First-principles data

TlS2O6F2 [#147] by HSE → computed monolayer energy gap 1.36 eV
SrOs2O8 [#12] by HSE → computed monolayer energy gap 1.65 eV